crystal  method  minimum direct band gap (evGW0) [eV]
o-diphosphorus pentoxide  evGW0 from r²SCAN  10.22